DFT results

When Zr_La-H_i in hexagonal lanthana (P-3m1) (charge -2, atom: O with 1 Zr at 2.13 Å and 4 La at 2.73 to 2.75 Å, 2.1 Å from the defect) is calculated with DFT-r2SCAN, the ground-state Bader charge of O is -1.43 e and the Δq_Bader(O) relative to the pristine bulk is 0.01 e. When Lu_Hf-W_Hf in monoclinic hafnia (charge state +1) is calculated with DFT-r2SCAN, the partial charge q from Bader analysis of one O atom 3.1 Å away from the defect center, the higher in signed value of 2 types there is -1.28 e, the Bader effective charge of an individual O atom at a distance of 3.3 Å from the defect center is -1.27 e, the Bader effective charge of an individual Hf atom at a distance of 3.3 Å from the defect center is 2.67 e, the Bader effective charge of an individual O atom at a distance of 3.4 Å from the defect center is -1.36 e, the Bader effective charge of an individual O atom at a distance of 3.7 Å from the defect center is -1.29 e and the Bader effective charge of an individual O atom at a distance of 3.9 Å from the defect center is -1.36 e. When a surface O atom (bonded to H and 3 Al; donating an H bond to S; 0.1 Å above the adsorbate-free surface's top heavy atom) beside reacted H2S (split into SH (on Al) and H (on O)) on pristine α-Al2O3(1-102) (surface coverage 0.82 nm⁻²) is calculated with r2SCAN on r2SCAN+rVV10 geometries (remark: other products may be lower), the Bader charge on O in the ground state is -1.55 e and the atoms-in-molecules (AIM) charge on O with the core vacancy present and its charge counted is -0.96 e. When a surface O atom (bonded to Si, and to Co of the adsorbate; 0.3 Å below the adsorbate-free surface's top heavy atom) beside the adsorbed product of the step O-Co(C5H5)* + H2S → O-Co(SH)* + CpH (earlier: CoCp2 binds at O-H and loses Cp as CpH) on SiO2(101) (α-cristobalite, single SiOH: 4.9 nm⁻²) (surface coverage 0.61 nm⁻²) is calculated with r2SCAN on r2SCAN+rVV10 geometries (remark: the product may have lower forms), the Bader charge on O in the ground state is -1.44 e and the atoms-in-molecules (AIM) charge on O with the core vacancy present and its charge counted is -0.83 e.